DFT results

| Compound | Symmetry | Case | Theory | Result |
|---|---|---|---|---|
| PtNi3GeSi3 | Pm | +2% uniaxial strain along [100] | DFT-r2SCAN | cell parameter a 5.376 Å; b 3.397 Å; c lattice constant 5.770 Å; ρ_calc 8.322 g cm⁻³; average nearest-neighbor distance 2.311 Å; shortest bond length from Ni to its first coordination sphere 2.244 Å |
| AgCuAl2 | Cm | - | vdW-DF | average DOS within approximately ±0.2 eV of the Fermi level 0.333 states/eV per atom; avg. Fermi velocity v_F 10.26 10⁵ m/s |
| RbLaS2 | R-3m | - | DFT-PBE | lowest zone-centre optic mode frequency (negative when imaginary) 63.58 cm⁻¹ |
| MgZn4O5 | Cm | - | DFT (LDA) | directional harmonic mean hole mass ⟨1/m_h*⟩⁻¹ 0.542 m₀ |